{"formula": "elpasolite K₂NaAlF₆(110) slab", "case": "11.5 Å slab", "xc": "HSE06@PBE", "calculated bandgap [eV]": 7.5}
{"formula": "orthorhombic Ag₂SO₄", "experiment": "formation enthalpy = -1.0562 eV/atom (II, 298 K)", "xc": "DFT (LDA)", "remark": "doubtful: it includes the strain energy of another functional's geometry", "ΔH_f [eV/atom]": -1.1}